First-principles data

rubidium yttrium uranium telluride (Rb₂Y₂UTe₆) [C2/m] by r2SCAN+rVV10 shifted to the HSE06 gap -> refractive index at long wavelengths 2.38, electronic permittivity 5.68, refractive index at 589 nm 2.62, birefringence at long wavelengths 0.228, birefringence at 589 nm 0.392, onset of direct absorption at 1 per μm 2.50 eV
copper chromium hafnium sulfide (CuCrHfS₄) [P2] by r2SCAN shifted to the HSE06 gap -> refractive index at long wavelengths 3.10, electronic permittivity 9.59, refractive index at 589 nm 4.15, birefringence at long wavelengths 0.184, birefringence at 589 nm 0.855, onset of direct absorption at 1 per μm 1.80 eV
zinc zirconium chloride (ZnZrCl₆) [P3̄1c] by r2SCAN+rVV10 shifted to the HSE06 gap -> refractive index at long wavelengths 1.91, electronic permittivity 3.64, refractive index at 589 nm 1.96, birefringence at long wavelengths 0.043, birefringence at 589 nm 0.050, Abbe number 25
Cu₂MnSiS₄ [I4̄2m] by r2SCAN shifted to the HSE06 gap -> refractive index at long wavelengths 2.49, electronic permittivity 6.19, refractive index at 589 nm 2.64, birefringence at long wavelengths 0.029, birefringence at 589 nm 0.035, Abbe number 12
TeSe2 [P2] by r2SCAN+rVV10 shifted to the HSE06 gap -> refractive index at long wavelengths 3.91, electronic permittivity 15.3, refractive index at 589 nm 4.67, birefringence at long wavelengths 0.842, birefringence at 589 nm 1.055, onset of direct absorption at 1 per μm 1.04 eV
lithium chloride (LiCl₂) [P1̄] by r2SCAN+rVV10 shifted to the HSE06 gap -> refractive index at long wavelengths 1.82, electronic permittivity 3.32, refractive index at 589 nm 1.88, birefringence at long wavelengths 0.604, birefringence at 589 nm 0.713, onset of direct absorption at 1 per μm 4.15 eV
AgAsF₆ [P3̄1c] by r2SCAN shifted to the HSE06 gap -> refractive index at long wavelengths 1.48, electronic permittivity 2.20, refractive index at 589 nm 1.49, birefringence at long wavelengths 0.006, birefringence at 589 nm 0.007, Abbe number 64
barium samarium cobalt oxide (BaSm₂CoO₅) [Immm] by r2SCAN+U shifted to the HSE06 gap -> refractive index at long wavelengths 2.05, electronic permittivity 4.21, refractive index at 589 nm 2.10, birefringence at long wavelengths 0.026, birefringence at 589 nm 0.032, Abbe number 32
rubidium potassium plutonium oxide (Rb₂K₃PuO₆) [C2/m] by r2SCAN shifted to the HSE06 gap -> refractive index at long wavelengths 1.85, electronic permittivity 3.43, refractive index at 589 nm 1.92, birefringence at long wavelengths 0.018, birefringence at 589 nm 0.025, Abbe number 14
TlLa2AgS4 [Cmcm] by r2SCAN+rVV10 shifted to the HSE06 gap -> refractive index at long wavelengths 2.53, electronic permittivity 6.39, refractive index at 589 nm 2.72, birefringence at long wavelengths 0.050, birefringence at 589 nm 0.055, onset of direct absorption at 1 per μm 3.15 eV
RuP₃O₉ [C2/c] by r2SCAN shifted to the HSE06 gap -> refractive index at long wavelengths 1.73, electronic permittivity 2.98, refractive index at 589 nm 1.77, birefringence at long wavelengths 0.038, birefringence at 589 nm 0.046, onset of direct absorption at 1 per μm 2.58 eV
Rb2Nd2HfS6 [C2/m] by r2SCAN+rVV10 shifted to the HSE06 gap -> refractive index at long wavelengths 2.21, electronic permittivity 4.87, refractive index at 589 nm 2.34, birefringence at long wavelengths 0.164, birefringence at 589 nm 0.216, Abbe number 12
FrGeAt₃ [R3m] by r2SCAN+rVV10 shifted to the HSE06 gap -> refractive index at long wavelengths 2.90, electronic permittivity 8.44, refractive index at 589 nm 3.36, birefringence at long wavelengths 0.040, birefringence at 589 nm 0.632, onset of direct absorption at 1 per μm 0.90 eV
Mg4TiN4 [P-1] by r2SCAN shifted to the HSE06 gap -> refractive index at long wavelengths 2.30, electronic permittivity 5.30, refractive index at 589 nm 2.41, birefringence at long wavelengths 0.091, birefringence at 589 nm 0.098, Abbe number 15
ZnCr2Se2S2 [F-43m] by r2SCAN shifted to the HSE06 gap -> refractive index at long wavelengths 2.89, electronic permittivity 8.38, refractive index at 589 nm 3.37, onset of direct absorption at 1 per μm 2.15 eV, calculated onset above band gap 0.22 eV, onset of direct absorption at 10 per μm 2.65 eV
C₈H₂₀N₆NiS₂ [P1̄] by r2SCAN+rVV10 shifted to the HSE06 gap -> refractive index at long wavelengths 1.75, electronic permittivity 3.07, refractive index at 589 nm 1.78, birefringence at long wavelengths 0.266, birefringence at 589 nm 0.292, Abbe number 34